First-principles data

According to rev-vdW-DF2, an ordered monolayer of the thiol C11H24S (R-SH → RS* + H*, R = undecyl, H* on a surface anion) on bare monoclinic ZrO2(-111) (4.51 molecules per nm², 2 per cell) (remark: this kind of calculation missed its lab check; protons moved, so the layer isn't quite the equation's product) has a coating thickness t (highest atom of the surface before coating to highest atom of the monolayer, H ignored) of 11.7 angstrom. At the rev-vdW-DF2 level, an ordered monolayer of the thiol C4H10S (R-SH → RS* + H*, R = butyl, H* on a surface anion) on bare anatase TiO2(101) (3.45 molecules per nm², 2 per cell) (remark: this kind of calculation missed its lab check; protons moved, so the layer isn't quite the equation's product) shows a coating thickness t (highest atom of the surface before coating to highest atom of the monolayer, H ignored) of 4.6 angstrom. At the rev-vdW-DF2 level, an ordered monolayer of the thiol C2H6S (R-SH → RS* + H*, R = ethyl, H* on a surface anion) on (001) face of bare monoclinic WO3 (1.84 molecules per square nanometre, with 1 in the computational cell) (remark: this kind of calculation missed its lab check; protons moved, so the layer isn't quite the equation's product) shows a coating thickness t (highest atom of the surface before coating to highest atom of the monolayer, H ignored) of 2.5 angstrom. According to rev-vdW-DF2, an ordered monolayer of the alcohol C12H26O (R-OH → RO* + H*, R = dodecyl, H* on a surface anion) on bare monoclinic HfO2(001) (3.79 molecules per nm², 1 per cell) (remark: this kind of calculation missed its lab check) has a coating thickness t (highest atom of the surface before coating to highest atom of the monolayer, H ignored) of 10.6 angstrom.